Calculated properties

* the reaction CH3C(CH)O* → CH3CO* + CH* on Ir(211): rev-vdW-DF2 (remark: this method missed its lab check) transition-state energy relative to the adsorbed reactant 1.00 eV
* surface reaction CHCHO_ads → C2H2_ads + O_ads on single-crystal Mo(111): RPBE//rev-vdW-DF2 transition-state energy relative to the adsorbed reactant 0.96 eV